Simulation summary

| crystal | space group | system | theory | remark | valence band maximum below the vacuum level [eV] |
|---|---|---|---|---|---|
| Sr2MnTeO6 | I4/m | (100) surface, 11.2 Å film | optPBE-vdW | not the ground state | 5.00 |